Computed values

When the reaction Al* + 3 F* + SiCl4(g) → Al vacancy + AlF2Cl(g) + SiFCl3(g) at a top Al atom (originally bonded to 2 O and 2 F) on F-covered amorphous Al$_{2}$O$_{3}$ (7.2 F atoms/nm²) (1.11 nm^2 surface supercell) is calculated with HSE06-D3(BJ)//r2SCAN+rVV10 (remark: r2SCAN+rVV10 missed its lab check on which materials etch; one patch of a glass that a learned potential made; the surface is metastable, as it has a lower form), the overall reaction energy per atom removed is 2.93 eV.

We ran HSE06 on r2SCAN geometries on an O atom (bonded to 3 In and 1 Zn at 2.01 to 2.33 Å) in amorphous InGaZnO_x (In/Ga/Zn molar ratio 4/1/1) (pristine, quenched model 3) (remark: such values missed their lab check; a learned potential made the glass) and found that its quadrupole coupling C_Q of ¹⁷O is 2.12 MHz.

When a C atom (in C5H7O2; bonded to H and 2 C) of reacted acetylacetone (enol) (split into C5H7O2 (on Ga) and H (on O)) on clean β-Ga$_{2}$O$_{3}$(010) slab (coverage 0.73 × 10¹⁴ cm⁻²) is calculated with PBEsol ΔSCF on r2SCAN+rVV10 geometries (remark: not checked against measurements; the surface is metastable, as it has a lower form; other products may be lower), the core-level C 1s binding-energy shift (relative to C bonded to H and 2 C in gaseous Hacac) is 0.42 eV.

We ran ωB97M-V//ωB97X-D3(BJ) on the reaction GaHF⁺(g) → GaF⁺(g) + H(g) (remark: not checked against measurements) and found that its dissociation energy at 0 K is 3.49 eV.

When an O vacancy in amorphous In-Ga-Zn oxide (In:Ga:Zn = 5:1:3) (168-atom sample no. 3) is calculated with HSE06 + transition-state theory with r2SCAN prefactors (remark: a learned potential made the glass; not checked against measurements), the log10 of the defect's diffusivity in cm²/s (charge +2, at 100 °C) is -22.1, the log10 of the defect's diffusivity in cm²/s (charge +2, at 200 °C) is -17.4, the log10 of the defect's diffusivity in cm²/s (charge +2, at 300 °C) is -14.5 and the log10 of the defect's diffusivity in cm²/s (charge +2, at 400 °C) is -12.4.

We ran RPBE on a single indium atom on the (0001) face of ruthenium (remark: the same calculation in r2SCAN+rVV10 missed its lab check on metal adatoms) and found that its adsorption energy from the free atom (negative if bound) is -2.701 eV.

When TiCl adsorbed on the (110) facet of Al$_{3}$Ti with Al as the terminating layer is calculated with rev-vdW-DF2, the net Bader charge on the adsorbate is 0.42 e, the work function change on adsorption (one adsorbate per 1.4 nm²) is 0.47 eV and the highest harmonic wavenumber of the adsorbate is 434 cm-1.

When a Si atom (bonded to 4 O at 1.59 to 1.71 Å; 2.1 Å from the defect's centre; 1.6 Å into the amorphous SiO2 from the interface) at an O vacancy (charge +2; 0.3 Å into the amorphous HfO2 from the interface) in a stack of amorphous HfO$_{2}$ on an amorphous SiO$_{2}$ substrate is calculated with HSE06 ΔSCF (remark: atoms' shifts narrowly missed their lab check; one small model of the interface; includes a wider rearrangement of the stack; atoms move off their sites; the frozen core made Si's shifts 12% too large in test molecules), the core-level Si 2p binding-energy shift (relative to the same atom without the defect) is 1.89 eV.

We ran r2SCAN on r2SCAN+rVV10 geometries on a C atom (bonded to 3 H and Pt) of intact adsorbed Pt(MeCp)Me3 on Mo(110) (clean surface) (coverage 0.89 × 10¹⁴ cm⁻²) (remark: partly dissociated, with a bond stretched by over 18%) and found that its Bader charge of C (ground state) is -0.14 e, its Bader charge of C (with the core hole, counting its charge) is -1.08 e and its adsorbate's gain of Bader electrons with the core hole (which overstates the charge transfer) is 0.79.

When Mg$_{3}$Ni$_{2}$Ga (Fd-3m, No. 227) (cell and coordinates from the r²SCAN meta-GGA) is calculated with hybrid DFT (HSE06), the ballistic conductance per area (across the (001) plane) is 0.507 ×10¹⁵ S/m², the ballistic conductance per area (across the (110) plane) is 0.526 ×10¹⁵ S/m² and the ballistic conductance per area (across the (111) plane) is 0.494 ×10¹⁵ S/m².

When a SrRuO$_{3}$/t-PbTiO$_{3}$ (P4mm)/SrRuO$_{3}$ (001) junction with RuO$_{2}$-terminated electrodes at zero bias (short circuit) (17 cation planes thick, ending in PbO, cubic perovskite SrRuO3 strained to fit the film, abrupt single-domain model, with Sr in place of all the outermost cations at its top interface, polarized away from the top interface) is calculated with spin-polarized r2SCAN+rVV10 on geometries relaxed without spin (remark: the same calculation in HSE06 missed its lab check; sensitive to spin; a band edge is near the Fermi level in r2SCAN+rVV10, so carriers may spill into the film), the electron barrier (interface that the polarization points away from) is 1.50 eV, the electron barrier (interface that the polarization points toward) is 0.21 eV, the hole barrier (interface that the polarization points away from) is 0.45 eV and the hole barrier (interface that the polarization points toward) is 1.73 eV.

When a Zr atom (in C6H18N3Zr; bonded to 3 N, and to 2 O of the surface) of the adsorbed product of the step O-H* + Zr(NMe2)4 → O-Zr(NMe2)3* + HNMe2 on (101) face of alpha-cristobalite SiO$_{2}$ carrying 4.9 hydroxyls per square nanometre as single silanols (coverage 0.61 × 10¹⁴ cm⁻²) is calculated with PBEsol ΔSCF on r2SCAN+rVV10 geometries (remark: not checked against measurements; the product may have lower forms; less sure for a transition metal in a compound), the core-level Zr 3d5/2 binding-energy shift (relative to Zr bonded to 4 N in gaseous Zr(NMe2)4) is 0.92 eV.